Simulation summary

Crystal  Functional  Remark  Activation barrier relative to the adsorbed reactant [eV]
dissociation of adsorbed Rh(CF₃C(O)CC(CF₃)O)(CO)₂ into adsorbed Rh(CO)₂ and adsorbed CF₃C(O)CC(CF₃)O on Rh(111)  rev-vdW-DF2  this method missed its lab check; the barrier may be far too high, as the path may not begin at the reactant's lowest pose  0.71